crystal	symmetry	case	method	result	measured
Nb3MnSi2Sn2	P-6m2	-	r²SCAN	ρ 7.042 g/cm3; average nearest-neighbour interatomic distance 2.547 Å; unit cell dimension a 3.706 Å; length of lattice vector c 24.88 Å; mean bond length between the Mn site and its 3 nearest neighbours 2.356 Å	-
NaZn2AlSe4	I-42m	-	PBEsol	ρ 4.245 g/cm3; average nearest-neighbour interatomic distance 2.455 Å; unit cell dimension a 5.962 Å; length of lattice vector c 10.93 Å; mean bond length between the Zn site and its 4 nearest neighbours 2.476 Å	-
SnIn2O	P6_3/mmc	-	r²SCAN	ρ 7.352 g/cm3; average nearest-neighbour interatomic distance 2.651 Å; unit cell dimension a 3.290 Å; length of lattice vector c 17.55 Å; mean bond length between the O site and its 6 nearest neighbours 2.437 Å	-
WSe2	R-3m	-	r2SCAN+rVV10	ρ 9.166 g/cm3; average nearest-neighbour interatomic distance 2.548 Å; unit cell dimension a 3.313 Å; length of lattice vector c 39.08 Å; mean bond length between the W site and its 6 nearest neighbours 2.549 Å	WSe2 (hexagonal, P63/mmc): density 9 g/cm³
PtFe7	I4/mmm	-	PBEsol	ρ 10.31 g/cm3; average nearest-neighbour interatomic distance 2.461 Å; unit cell dimension a 4.043 Å; length of lattice vector c 11.55 Å; mean bond length between the Pt site and its 8 nearest neighbours 2.524 Å	-
Zr2La2O7	Fd-3m	(001) biaxial strain, ε = +1%	HSE06	ρ 5.991 g/cm3; average nearest-neighbour interatomic distance 2.170 Å; shortest O–X distance (X in the first shell) 2.102 Å; maximum distance from O to its first-shell neighbors 2.344 Å; relative change in the (001) interplanar spacing -0.779 %	unstrained Zr2La2O7 (Fd-3m): density 6.05 g/cm³
PdBa4	Fdd2	-	r²SCAN	ρ 4.012 g/cm3; average nearest-neighbour interatomic distance 3.152 Å; unit cell dimension a 15.14 Å; lattice constant b 15.54 Å; length of lattice vector c 9.226 Å; mean bond length between the Pd site and its 6 nearest neighbours 3.175 Å	-
Cd15Pt	P-6m2	-	r²SCAN	ρ 9.531 g/cm3; average nearest-neighbour interatomic distance 2.983 Å; unit cell dimension a 6.179 Å; length of lattice vector c 9.912 Å; mean bond length between the Cd site and its 12 nearest neighbours 3.077 Å	-